Co2Ta3Sb2 [#139] / r2SCAN / volume: 19 Å³ per atom
Ir4Sb5Te3 [#146] / r2SCAN / formation energy: -0.4 eV per atom
Zr2Ge2SiTe [#63] / r2SCAN+rVV10 / formation energy: -0.8 eV per atom
Pt7Co2 [#162] / r2SCAN / bulk modulus: 246 GPa
Ga7ScN8(023) surface [#8] / r2SCAN / surface energy: 1.8 J/m²
SrBaO2 [#166] / r2SCAN / shear modulus: 46 GPa / Young's modulus: 117 GPa
Ti2HfC2(01-15) surface [#166] / r2SCAN / surface energy: 2.0 J/m²
Cr6FeMn5N12 [#99] / r2SCAN / largest atomic moment: 3.33 μB / magnetisation: 0.00 T / size of the spin polarisation at Fermi level: 0.00 % / lead of parallel spins over the best other order: -128 meV per magnetic atom